{"compound": "MgAu4Sn", "space_group": "F-43m, #216", "method": "AM05", "remark": "doubtful: it includes the strain energy of another functional's geometry", "energy of formation [eV/atom]": -0.17}
{"compound": "TiZrCGe", "space_group": "P-6m2, #187", "method": "DFT (PBEsol)", "energy of formation [eV/atom]": -0.87}
{"compound": "Hg4BeS4Te", "space_group": "Imm2, #44", "method": "r²SCAN+SOC", "remark": "doubtful: it includes the strain energy of another functional's geometry", "energy of formation [eV/atom]": -0.34}
{"compound": "In2GaPSb2", "space_group": "P-4m2, #115", "method": "DFT-LDA", "remark": "doubtful: it includes the strain energy of another functional's geometry", "energy of formation [eV/atom]": -0.11}
{"compound": "Al4GaP4As", "space_group": "Imm2, #44", "method": "r2SCAN meta-GGA", "energy of formation [eV/atom]": -0.68}
{"compound": "NbPt2Cu", "space_group": "Pmmm, #47", "method": "r2SCAN meta-GGA", "energy of formation [eV/atom]": -0.54}
{"compound": "silicon(IV) oxide", "space_group": "Pna2_1, #33", "experiment": "SiO2 (alpha, P3121): formation enthalpy = -910.94 kJ/mol (298 K)", "method": "r2SCAN meta-GGA", "energy of formation [eV/atom]": -3.05}
{"compound": "Cu2HgGeTe2SSe", "space_group": "Cm, #8", "method": "DFT-LDA", "remark": "doubtful: it includes the strain energy of another functional's geometry", "energy of formation [eV/atom]": -0.16}
{"compound": "MgSc3Ru2", "space_group": "P4/mmm, #123", "method": "DFT (PBEsol)", "energy of formation [eV/atom]": -0.44}
{"compound": "NbMoCo6", "space_group": "P4/mmm, #123", "method": "DFT (PBEsol)", "energy of formation [eV/atom]": -0.08}
{"compound": "Pd2SSe", "space_group": "P-4m2, #115", "method": "DFT (PBEsol)", "energy of formation [eV/atom]": -0.33}
{"compound": "CsHgBrI2", "space_group": "P2_1/m, #11", "method": "LAK", "remark": "doubtful: it includes the strain energy of another functional's geometry", "energy of formation [eV/atom]": -1.12}
{"compound": "Sn7Ge", "space_group": "I-42m, #121", "method": "AM05", "energy of formation [eV/atom]": 0.03}
{"compound": "Au3In2Sn", "space_group": "R32, #155", "method": "optB86b-vdW", "energy of formation [eV/atom]": -0.10}
{"compound": "Sr2SnSe3", "space_group": "P-3m1", "method": "vdW-DF-cx", "energy of formation [eV/atom]": -1.68}
{"compound": "Na2TlPO4", "space_group": "I-42m, #121", "method": "SevenNet-l3i5+D3(BJ) (machine-learned potential)", "energy of formation [eV/atom]": -2.02}
{"compound": "Sc4BiTe4", "space_group": "C2/m, #12", "method": "OFR2", "remark": "doubtful: it includes the strain energy of another functional's geometry", "energy of formation [eV/atom]": -1.22}
{"compound": "AgHgBiF6", "space_group": "P3", "method": "vdW-DF3-opt1", "energy of formation [eV/atom]": -1.87}
{"compound": "HfAgInSn", "space_group": "Pmmm", "method": "vdW-DF-cx", "energy of formation [eV/atom]": -0.18}
{"compound": "K2Be2PAs", "space_group": "P-6m2, #187", "method": "DFT (PBEsol)", "energy of formation [eV/atom]": -0.39}
{"compound": "HfTaSi2CGe3", "space_group": "Cm, #8", "method": "HSE06 hybrid DFT", "energy of formation [eV/atom]": 0.13}
{"compound": "lanthanum scandium oxide", "space_group": "Imma, #74", "method": "optB88-vdW", "remark": "doubtful: it includes the strain energy of another functional's geometry", "energy of formation [eV/atom]": -3.88}
{"compound": "Hf2Ti3VIn2C2", "space_group": "Fmmm, #69", "method": "HSE06 hybrid DFT", "energy of formation [eV/atom]": -0.53}
{"compound": "GaAl6As5Bi2", "space_group": "R3m, #160", "method": "AM05", "remark": "doubtful: it includes the strain energy of another functional's geometry", "energy of formation [eV/atom]": -0.18}
{"compound": "MgNbGa2", "space_group": "P4/mmm, #123", "method": "HSE06 hybrid DFT", "energy of formation [eV/atom]": -0.22}
{"compound": "SrAlSn", "space_group": "P-6m2, #187", "method": "HSE06 hybrid DFT", "energy of formation [eV/atom]": -0.45}
{"compound": "Sr3AlIn2", "space_group": "P4/mmm, #123", "method": "rev-vdW-DF2", "remark": "doubtful: it includes the strain energy of another functional's geometry", "energy of formation [eV/atom]": -0.36}
{"compound": "K2H2Se", "space_group": "C2/c, #15", "method": "DFT-LDA", "energy of formation [eV/atom]": -0.75}
{"compound": "Mg3RuNi2In3", "space_group": "P-62m, #189", "method": "optPBE-vdW", "energy of formation [eV/atom]": -0.06}
{"compound": "Cs2Rb2KNa3S4", "space_group": "Fmm2, #42", "method": "DFT (PBEsol)", "energy of formation [eV/atom]": -1.08}
{"compound": "CuZnAlSe3", "space_group": "Cm", "method": "DFT (PBEsol)", "energy of formation [eV/atom]": -0.61}
{"compound": "Cd2N2SeS5", "space_group": "P1", "method": "vdW-DF-cx", "remark": "doubtful: it includes the strain energy of another functional's geometry", "energy of formation [eV/atom]": -0.01}